Calculated properties

compound	space group	case	theory	remark	effective mass of electrons [m_0]
Cs₂Mg₂SbBi	P4mm, no. 99	-	vdW-DF	-	0.10
ordered Zn₀.₂Cd₀.₈S₀.₂Se₀.₂Te₀.₆	Cm, no. 8	-	r²SCAN	-	0.10
ordered In₀.₈Ga₀.₂P	Imm2, no. 44	-	optB88-vdW	-	0.06
AsSAt	P2₁/m, no. 11	-	HSE03	-	0.20
SrCaNI	P3̄m1, no. 164	-	mTASK	-	0.65
Al4As3Sb	Pmm2	-	TASK	doubtful	0.28
C4BiSbO6	Cm	-	r²SCAN+D3(BJ)	doubtful: two programs disagree under rVV10	1.67
cubic perovskite CsHgF₃	-	(111)-plane biaxial strain: -1.2%	PBEsol+D3(BJ)	-	0.33
RaPbSe₂	R3̄m, no. 166	-	r²SCAN	-	0.25
AgRhSnS₄	Imma, no. 74	-	r²SCAN	-	0.34
Mg₂HgZn₃Se₆	P3m1, no. 156	-	GGA-PBEsol	-	0.08
SrHOI	P6₃mc, no. 186	-	r²SCAN	-	0.36
ordered LiGaSe₁.₅S₀.₅	C2, no. 5	-	rev-vdW-DF2	-	0.25
LaTeF	P4/nmm, no. 129	-	SOGGA	-	0.38
ordered Na₁.₅Li₀.₅ZrSe₃	C2/m, no. 12	-	GGA-PBEsol	-	0.63
MgCu₂SiS₂Se₂	C2, no. 5	-	r²SCAN+D3(BJ)	-	0.22